Simulation summary

compound	symmetry	system	method	result
ZnInAlO4 (zinc indium aluminum oxide)	Imma	[100]–[001] shear strain: +3.38%	PBE0@PBE	computed band gap E_g 4.5 eV
PtNiGeSi	Pm	-	PBEsol	volume per atom 14 Å³/atom
TiReS4 (titanium rhenium sulfide)	-	2D slab	PW91	computed band gap E_g 0.0 eV
NaAgPdH4 (sodium silver palladium hydride)	P4/nmm	-	PBE	ΔH_f 0.0 eV per atom